Calculated properties

Crystal	Space group	Functional	Result	lab value
YI3	R-3	HSE06+D3	heat of formation -1.6 eV per atom	formation enthalpy = -143.2 kcal/mol, or -1.552 eV/atom (298 K)
NbI2Cl3	Pmn21	DD-r2SCANH with spin-orbit coupling	energy by which the lowest direct gap exceeds the band gap with the DD-r2SCANH functional 0.01 eV	-
NaI3Br3	P1	a fit to the RPA's screening (on r2SCAN's bands)	range-separation parameter μ 1.12 Å⁻¹	-
ThZnSi	P63/mmc	r2SCAN meta-GGA	net magnetic moment μ 0.0 Bohr magnetons per atom	-